Computed values

Task: estimate the PBEsol+U result for Zn6MoWN8 (space group Pm) (remark: doubtful: it includes the strain energy of another functional's geometry).
Answer: energy of mixing from Zn3MoN4 and Zn3WN4 in the Pmn21 structure 0.112 meV/atom